Computed values

Within DFT-r2SCAN, FeHfPt2 (P4/mmm) is found to have a near-Fermi-level density of states (DOS, window half-width ≈ 0.4 eV) of 0.458 states/eV per atom, a near-E_F spin polarization of -53.91 %, a largest normal-mode wavenumber at the simulation cell's Brillouin-zone center of 210.4 cm⁻¹ and a largest single-site spin moment (m_max) of 2.656 μ_B.
Al2PdRu2 (Fmm2) was studied in DFT-HSE06, where its near-Fermi-level density of states (DOS, window half-width ≈ 0.4 eV) equals 0.661 states/eV per atom.
GaPt (Pm-3m) was studied in vdW-DF3-opt2, where its near-Fermi-level density of states (DOS, window half-width ≈ 0.4 eV) equals 0.430 states/eV per atom.
Ge5C (P21) (+4.5% uniaxial strain along [010]) was studied in DFT-PBEsol, where its near-Fermi-level density of states (DOS, window half-width ≈ 0.4 eV) equals 0.302 states/eV per atom.
Within rSCAN, AsGa2In2N3 (Cm) is found to have a near-Fermi-level density of states (DOS, window half-width ≈ 0.4 eV) of 0.104 states/eV per atom.
Within BLYP, Ag2PSbSr2 (Amm2) is found to have a near-Fermi-level density of states (DOS, window half-width ≈ 0.4 eV) of 0.107 states/eV per atom.
S7SeW3Zr (P3m1) was studied in r²SCAN+rVV10+SOC, where its near-Fermi-level density of states (DOS, window half-width ≈ 0.4 eV) equals 0.349 states/eV per atom.
Within DFT-HSE06, Nb4Rh4SbSn3 (P-43m) is found to have a near-Fermi-level density of states (DOS, window half-width ≈ 0.4 eV) of 0.721 states/eV per atom.
Within r²SCAN+SOC, CaMg2Pt2 (I4/mmm) is found to have a near-Fermi-level density of states (DOS, window half-width ≈ 0.4 eV) of 0.332 states/eV per atom.
9R-BaRuO3 (R-3m) (-3.6% uniaxial strain along [11-20], other dimensions held) was studied in r²SCAN+SOC (remark: doubtful: the average over energy may be far from the value at the Fermi level itself, and can even change the other way), where its near-Fermi-level density of states (DOS, window half-width ≈ 0.4 eV) equals 0.564 states/eV per atom.
BFe6Si2 (P-62m) was studied in DFT-PBEsol, where its near-Fermi-level density of states (DOS, window half-width ≈ 0.4 eV) equals 0.705 states/eV per atom, its near-E_F spin polarization equals -39.54 %, its G_H equals 99.91 GPa, its E_VRH equals 260.6 GPa, its elastic tensor component C11 equals 356.0 GPa and its elastic tensor component C12 equals 185.0 GPa.
SrLi3 (Pm-3m) was studied in DFT (LDA), where its near-Fermi-level density of states (DOS, window half-width ≈ 0.4 eV) equals 0.862 states/eV per atom.
Within HLE17, CGe2Pb4Si (I-42m) is found to have a near-Fermi-level density of states (DOS, window half-width ≈ 0.4 eV) of 0.190 states/eV per atom.
Within WC, Cu2LiPtTi8 (C2/m) is found to have a near-Fermi-level density of states (DOS, window half-width ≈ 0.4 eV) of 0.810 states/eV per atom.
NSc3Si (P4/mbm) was studied in DFT-PBEsol, where its near-Fermi-level density of states (DOS, window half-width ≈ 0.4 eV) equals 0.664 states/eV per atom, its G_H equals 77.97 GPa, its E_VRH equals 194.0 GPa, its elastic tensor component C11 equals 233.5 GPa, its elastic tensor component C12 equals 76.56 GPa and its elastic tensor component C13 equals 74.93 GPa.
Within DFT (LDA), C4NbTi7 (R3m) is found to have a near-Fermi-level density of states (DOS, window half-width ≈ 0.4 eV) of 0.573 states/eV per atom.
CoCrTa2 (I4/mmm) was studied in DFT-HSE06, where its near-Fermi-level density of states (DOS, window half-width ≈ 0.4 eV) equals 0.439 states/eV per atom, its near-E_F spin polarization equals 51.34 % and its largest single-site spin moment (m_max) equals 1.741 μ_B.
Ag2CaMg (C2/m) was studied in DFT-r2SCAN, where its near-Fermi-level density of states (DOS, window half-width ≈ 0.4 eV) equals 0.454 states/eV per atom and its largest normal-mode wavenumber at the simulation cell's Brillouin-zone center equals 241.0 cm⁻¹.
FeRu2In (R-3m) was studied in DFT-r2SCAN, where its near-Fermi-level density of states (DOS, window half-width ≈ 0.4 eV) equals 0.760 states/eV per atom, its G_H equals 84.18 GPa, its E_VRH equals 221.9 GPa, its elastic tensor component C11 equals 332.6 GPa, its elastic tensor component C12 equals 152.1 GPa and its elastic tensor component C13 equals 131.9 GPa.
Within WC, AuPd3 (R-3m) is found to have a near-Fermi-level density of states (DOS, window half-width ≈ 0.4 eV) of 1.410 states/eV per atom.
MnPd (P4/mmm) was studied in PBEsol+SOC, where its near-Fermi-level density of states (DOS, window half-width ≈ 0.4 eV) equals 0.552 states/eV per atom, its largest single-site spin moment (m_max) equals 3.631 μ_B and its maximum magnitude of the site-projected orbital moment equals 0.011 μ_B. As measured, MnPd (CuAuI type, P4/mmm) has an ordered moment of 4.4 μB (for Mn, 298 K, neutron diffraction).
LiSe2Zr (P-3m1) was studied in DFT-PBEsol, where its near-Fermi-level density of states (DOS, window half-width ≈ 0.4 eV) equals 0.385 states/eV per atom.
Ag2Ba3Mg (P4/mmm) was studied in DFT-HSE06, where its near-Fermi-level density of states (DOS, window half-width ≈ 0.4 eV) equals 0.825 states/eV per atom.
Within r²SCAN+rVV10, HfNi6Sc3Zr2 (C2/m) ((001) in-plane biaxial strain of +1%) is found to have a near-Fermi-level density of states (DOS, window half-width ≈ 0.4 eV) of 0.778 states/eV per atom, a strain-induced change in total energy of 1.642 meV atom⁻¹ and an average in-plane stress (tensile positive) of 1.650 GPa.